{"formula": "Zr4Mo", "sg": "C2/m", "xc": "vdW-DF-C09", "DOS near E_F (about ±0.2 eV) [states/eV per atom]": 1.146}